[GW (G0W0 from PBEsol)] BeBr2 (space group Ibam): theoretical electronic band gap = 7.58 eV
[DFT (PBE)] CGeSi2 (space group R3m), (11-20) surface plane, 6.8 Å film: density of states within about 0.2 eV of the Fermi energy = 0.290 states/eV per atom
[PW91] Mg2SSe (space group P3m1), (11-20) surface plane, 8.3 Å film: ionisation energy = 6.42 eV
[DFT-LDA] As2B3Sb (space group Imm2): unit-cell edge length a = 3.462 angstrom, b-axis length = 10.39 angstrom, unit cell dimension c = 4.906 angstrom, mass density = 5.720 g/cc, mean nearest-neighbour (NN) spacing = 2.082 angstrom, minimum atomic pair distance r_min = 2.054 angstrom
[DFT-LDA] AgCuIn2Se4 (space group I-4): Debye temperature from elastic constants = 207.5 K
[r2SCAN meta-GGA] AlGa3N3P (space group Cm) (remark: doubtful): hole eff. mass (directional harmonic avg.) = 0.380 m_e
[DFT (PBEsol)] HfNi, slab model of the (001) surface, about 8 Å thick: E_vac − E_F = 4.12 eV
[PET-OMat-S (machine-learned potential)] ZrTa2Nb3N6 (space group Amm2): formation energy per atom = -1.20 eV/atom